First-principles data

* m-HfO2, lanthanum incorporated on the hafnium sublattice complexed with a copper interstitial defect (La_Hf–Cu_i), spin state with total moment 1 μB for defect charge +1 and 0 μB for defect charge 0: r2SCAN (remark: such values missed their lab check) reorganization energy in charge state +1, from the optimized geometry of charge state 0 1.58 eV, reorganization energy in charge state 0, from the optimized geometry of charge state +1 1.33 eV
* diamond cubic Si (#227), substitutional nitrogen dopant complexed with a substitutional sulfur dopant (N_Si–S_Si), spin state with total moment 0 μB for defect charge +1 and 1 μB for defect charge 0: DD-r2SCAN (remark: depends on the cell's size; such values missed their lab check) reorganization energy in charge state +1, from the optimized geometry of charge state 0 0.02 eV, Huang-Rhys parameter for charge state +1, from the relaxed geometry of charge state 0 0.81, effective phonon frequency ħΩ for charge state +1 in the +1/0 configuration coordinate diagram 28 meV, reorganization energy in charge state 0, from the optimized geometry of charge state +1 0.02 eV, Huang-Rhys parameter for charge state 0, from the relaxed geometry of charge state +1 0.76, effective phonon frequency ħΩ for charge state 0 in the +1/0 configuration coordinate diagram 26 meV
* zinc-blende GaAs (#216), oxygen incorporated on the arsenic sublattice complexed with a hydrogen interstitial defect (O_As–H_i), total magnetic moment 1 μB for q = +1 and 0 μB for q = 0, metastable configuration at q = 0: r2SCAN (remark: one charge is never the lowest (negative U); it has rearranged away from the named sites; from an extrapolated curve; such values missed their lab check) reorganization energy in charge state +1, from the optimized geometry of charge state 0 0.76 eV
* rutile TiO2 (#136), rhenium incorporated on the titanium sublattice (Re_Ti), total magnetic moment 2 μB for q = +1 and 3 μB for q = 0, metastable configuration at q = +1: HISS (remark: depends on the cell's size; such values missed their lab check) reorganization energy in charge state +1, from the optimized geometry of charge state 0 0.98 eV, Huang-Rhys parameter for charge state +1, from the relaxed geometry of charge state 0 14, effective phonon frequency ħΩ for charge state +1 in the +1/0 configuration coordinate diagram 62 meV, reorganization energy in charge state 0, from the optimized geometry of charge state +1 0.95 eV, Huang-Rhys parameter for charge state 0, from the relaxed geometry of charge state +1 14, effective phonon frequency ħΩ for charge state 0 in the +1/0 configuration coordinate diagram 60 meV
* bixbyite In2O3 (Ia-3), N on O's site, net spin 0 μB at charge +1 and 1 μB at charge 0: HSE06 (remark: one charge is never the lowest (negative U); a lower electronic state was found; from an extrapolated curve; such values missed their lab check) reorganization energy in charge state 0, from the optimized geometry of charge state +1 3.78 eV
* wurtzite GaN, manganese incorporated on the gallium sublattice complexed with a hydrogen interstitial defect (Mn_Ga–H_i), spin state with total moment 4 μB for defect charge +1 and 5 μB for defect charge 0: r2SCAN (remark: such values missed their lab check) reorganization energy in charge state +1, from the optimized geometry of charge state 0 0.59 eV, Huang-Rhys parameter for charge state +1, from the relaxed geometry of charge state 0 13, effective phonon frequency ħΩ for charge state +1 in the +1/0 configuration coordinate diagram 40 meV, reorganization energy in charge state 0, from the optimized geometry of charge state +1 0.66 eV, Huang-Rhys parameter for charge state 0, from the relaxed geometry of charge state +1 14, effective phonon frequency ħΩ for charge state 0 in the +1/0 configuration coordinate diagram 41 meV